1. Mg2B in P-3m1, (11-20) surface, 9.4 Å film: MGGAC WF 3.85 eV
2. tetragonal BiPd4Pt4(110) slab in No. 139, 12.0 Å thick: r2SCAN meta-GGA WF 5.39 eV
3. cubic InMgLi2(110) slab in No. 225, 14.1 Å thick: HSE12s+SOC WF 3.79 eV
4. triclinic Nb3TaTi2(010) slab in No. 2, 10.7 Å thick: r2SCAN meta-GGA WF 3.68 eV
5. monoclinic Ga2LaSr(010) slab in No. 11, 10.8 Å thick: r²SCAN+SOC WF 2.95 eV
6. LaIr4Ge6, (001) film, about 9 Å thick (on the ordered crystal's own axes), with Pb for the outermost Ge: rev-vdW-DF2 WF 4.10 eV
7. tetragonal Rh4Sc5La(101) slab in No. 123, 12.6 Å thick: HSE06 hybrid DFT WF 3.31 eV
8. tetragonal Ir2TaScCa(100) slab in No. 119, 4.3 Å thick: r²SCAN+rVV10 WF 3.39 eV
9. hexagonal Cd2Th(11-20) slab in No. 191, 12.5 Å thick: r²SCAN+D3(BJ)-ATM WF 3.95 eV
10. GaBNP, germanium substitutional on gallium (Ge_Ga) in a sheet, 1 in every 8 substituted: HSE06 hybrid DFT (remark: doubtful) WF 3.23 eV
11. rhombohedral Co8V5(10-11) slab in No. 166, 7.8 Å thick: GGA-PBEsol (remark: doubtful: the cells may be in different spin or electronic states, so their differences needn't come from the stated change) WF 4.61 eV
12. BaCuCrAs2 in I-4m2, (100) surface, 6.1 Å film: HISS (remark: doubtful: the cells may differ in a second way, such as a distortion that only some of them made, so their differences needn't come from the stated change) WF 3.39 eV
13. rhombohedral Sc2AsS(11-20) slab in No. 166, 7.5 Å thick: GGA-PBEsol WF 3.69 eV
14. TiSn2TaS8, sheet: HISS+SOC (remark: doubtful) WF 5.81 eV
15. trigonal Mn4TiZr(10-10) slab in No. 164, 4.1 Å thick: r2SCAN meta-GGA (remark: doubtful) WF 3.76 eV
16. Y2RuNi in P4/mmm, (110) surface, 7.1 Å film: r2SCAN meta-GGA WF 3.67 eV
17. hexagonal Cu2Nb(11-20) slab in No. 191, 4.2 Å thick: GGA-PBEsol WF 4.75 eV
18. cubic AlCo2Si(110) slab in No. 225, 7.9 Å thick: GGA-PBEsol WF 4.92 eV
19. CaAgGe2 in P21/m, (010) surface, 6.4 Å film: vdW-DF2 WF 3.97 eV
20. rhombohedral Ni2BaSi(11-20) slab in No. 166, 12.0 Å thick: N12 WF 2.32 eV
21. RhTa, slab model of the (001) surface, t_film ≈ 11 Å, surface ∥ parent {0001}_hex, Co replacing the outermost Rh: DFT-LDA WF 4.60 eV
22. rhombohedral ZrYN2(11-20) slab in No. 166, 13.2 Å thick: mBEEF WF 2.35 eV
23. orthorhombic Rh2W(010) slab in No. 62, 6.5 Å thick: WC WF 4.85 eV
24. orthorhombic NiFe2(100) slab in No. 62, 10.0 Å thick: BLYP WF 3.39 eV
25. monoclinic BiSc6Se3(010) slab in No. 11, 5.8 Å thick: GGA-PBEsol WF 3.45 eV
26. Ta2CN in P-6m2, (11-20) surface, 7.4 Å film: BEEF-vdW WF 4.68 eV
27. monoclinic Ca2Sr3Ba4(010) slab in No. 12, 13.3 Å thick: HSE06 hybrid DFT WF 2.51 eV
28. monoclinic V2O3(100) slab in No. 12, 9.9 Å thick: r2SCAN meta-GGA WF 4.91 eV [measured: V2O3 (R-3c): work function = 4.9 eV (average for clean surface)]
29. tetragonal Pt2Nb(110) slab in No. 139, 4.8 Å thick: GGA-PBEsol WF 4.79 eV
30. hexagonal Al2AgPtTi2(11-20) slab in No. 187, 8.8 Å thick: HSE06 hybrid DFT WF 4.75 eV
31. orthorhombic PdTaTe5 in No. 63, isolated sheet, 2 monolayers: rev-vdW-DF2 WF 4.92 eV
32. orthorhombic Ga2PtZr(001) slab in No. 62, 19.7 Å thick: GGA-PBEsol WF 4.00 eV